{"compound": "monoclinic LiHg₁₁Se₆Te₆", "space_group": "Cm, No. 8", "system": "close pair", "method": "PBEsol", "pair interaction energy E_int (negative values indicate attraction) [eV]": 0.331}
{"compound": "triclinic Y₃MnAlPS₆", "space_group": "P1, No. 1", "system": "far pair", "method": "optB88-vdW", "remark": "not the ground state; doubtful: it includes the strain energy of another functional's geometry", "pair interaction energy E_int (negative values indicate attraction) [eV]": -0.083}
{"compound": "orthorhombic In₂B₂₅P₂₇", "space_group": "Imm2, No. 44", "system": "close pair", "method": "AM05", "remark": "doubtful: it includes the strain energy of another functional's geometry", "pair interaction energy E_int (negative values indicate attraction) [eV]": -0.268}
{"compound": "monoclinic Hf₂Pd₂Te₇Cl", "space_group": "Cm, No. 8", "system": "far pair", "method": "HSE06", "remark": "doubtful: it includes the strain energy of another functional's geometry", "pair interaction energy E_int (negative values indicate attraction) [eV]": -0.597}
{"compound": "orthorhombic Zr₆NiSi₅", "space_group": "Amm2, No. 38", "system": "middle pair", "method": "HSE06", "remark": "doubtful: it includes the strain energy of another functional's geometry", "pair interaction energy E_int (negative values indicate attraction) [eV]": 0.616}
{"compound": "monoclinic Mg₃Zn₁₈S₉P₂Te₁₀", "space_group": "Cm, No. 8", "system": "far pair", "method": "PBEsol", "remark": "doubtful: the k-mesh, or the interpolation on it, may be too coarse", "pair interaction energy E_int (negative values indicate attraction) [eV]": -0.002}
{"compound": "monoclinic TaIr₈Al₂₇", "space_group": "Cm, No. 8", "system": "close pair", "method": "r2SCAN", "remark": "doubtful", "pair interaction energy E_int (negative values indicate attraction) [eV]": 0.020}
{"compound": "Hf7TiIr4", "space_group": "Cm", "system": "far pair", "method": "PET-OMAD-S (machine-learned potential)", "remark": "doubtful: the cells may differ in a second way, such as a distortion that only some of them made, so their differences needn't come from the stated change", "pair interaction energy E_int (negative values indicate attraction) [eV]": 0.210}
{"compound": "BaRh4SO7", "space_group": "R-3m", "system": "far pair", "method": "PBEsol", "pair interaction energy E_int (negative values indicate attraction) [eV]": -0.055}
{"compound": "triclinic Co₁₆Ni₂P₉", "space_group": "P1, No. 1", "system": "far pair", "method": "PET-OMat-S (machine-learned potential)", "remark": "doubtful", "pair interaction energy E_int (negative values indicate attraction) [eV]": 0.003}
{"compound": "La4Ni3CO7", "space_group": "C2", "system": "middle pair", "method": "MACE-MPA-0 (machine-learned potential)", "pair interaction energy E_int (negative values indicate attraction) [eV]": 0.531}
{"compound": "monoclinic VIn₁₅", "space_group": "C2, No. 5", "system": "far pair", "method": "PET-OMat-S (machine-learned potential)", "remark": "doubtful: the cell, or its vacuum, may be too small for this result", "pair interaction energy E_int (negative values indicate attraction) [eV]": -0.073}